Computed values

Q: What does r²SCAN ΔSCF on r²SCAN+rVV10 geometries give for an N atom (in C8H23HfN4; bonded to 2 C and Hf; one of 2 alike) of the adsorbed product of the step O-Hf(NEtMe)3* + Me2NNH2 → O-Hf(NEtMe)2(NHNMe2)* + HNEtMe (earlier: Hf(NEtMe)4 binds at O-H and loses NEtMe as HNEtMe) on hydroxylated α-cristobalite SiO2(101) (single silanols, 4.9 OH/nm²) (coverage 0.61 per nm²) (remark: its lab check passed, but had no case like this; the product may have lower forms)?
A: The N 1s XPS peak position on a binding-energy scale zeroed at the adsorbate-free surface's vacuum level and calibrated with one measured line is 402.61 eV.